Simulation summary

Hg1 Mg1 S3 Zn1 [Imm2], (010) slab, 6.0 Å thick film / DFT (PBEsol) / electron affinity (EA) 3.99 eV
Al4P3As [P3m1], (11-20) surface, 9.7 Å film / HSE06 hybrid DFT / electron affinity (EA) 3.64 eV